At the r²SCAN level, scandium-doped HfO2 in the polar Pca2_1 phase, Sc on 6.25% of cation sites with compensating V_O on 1.56% of O sites (film constrained in plane to the (111) net of the polar phase, biaxially strained by +1%, own lowest-energy orientation, alloy modeled by one Hf30Sc2O63 SQS) (remark: not checked against measurements) shows a shortest lattice parameter of the pseudocubic cell of 5.046 angstrom, an intermediate pseudocubic lattice parameter of 5.093 angstrom and a longest edge of the pseudocubic cell of 5.261 angstrom.